Calculated properties

DFT-LDA predicts that SbVSe₄ [#187] (remark: doubtful: it includes the strain energy of another functional's geometry) has a formation energy of -0.3 eV/atom. PET-MAD-S 1.6 (machine-learned potential) gives AlB2-type BaGa₂ [#191] a formation energy of -0.6 eV/atom. GGA-PBE gives TmMn6InSn5 [P-6m2] a formation energy of -0.1 eV/atom. GGA-PBE gives Ga5AlP6 [Cm] a formation energy of -0.4 eV/atom. optB88-vdW gives Hf2NbN3 [P-3m1] (remark: doubtful: it includes the strain energy of another functional's geometry) a formation energy of -1.8 eV/atom. GGA-PBEsol predicts that rock-salt YBi has a formation energy of -1.0 eV/atom. Experimentally, YBi (Fm-3m) has a formation enthalpy of -44 kcal/mol (NaCl type). r2SCAN meta-GGA gives CaCo2SnO6 [R32] (remark: doubtful: it includes the strain energy of another functional's geometry) a formation energy of -1.7 eV/atom. DFT-LDA predicts that ScBa₂BiO₆ [#225] (ordered, space group P4/mmm, 100% unlike pairs) (remark: doubtful: it includes the strain energy of another functional's geometry) has a formation energy of -2.9 eV/atom. SevenNet-0 (machine-learned potential) predicts that BaPbF2Cl2 [R-3m] has a formation energy of -2.3 eV/atom. WC predicts that PdNi3Si4 [Pm] (remark: doubtful: it includes the strain energy of another functional's geometry) has a formation energy of -0.6 eV/atom. PET-OMAD-S (machine-learned potential) predicts that ordered KCl₀.₅Br₀.₅ [#123] has a formation energy of -1.9 eV/atom. MACE-MPA-0 (machine-learned potential) predicts that P₂Se₅ [#43] has a formation energy of 0.1 eV/atom. GGA-PBE gives Pb₂HfNbO₆ [#99] a formation energy of -2.2 eV/atom. GGA-PBEsol gives Fe₆CoPt₅ [#123] a formation energy of -0.2 eV/atom. r2SCAN meta-GGA predicts that Al4AsN3 [Cm] has a formation energy of -1.0 eV/atom. GGA-PBE gives InGaPSb [#25] a formation energy of -0.2 eV/atom.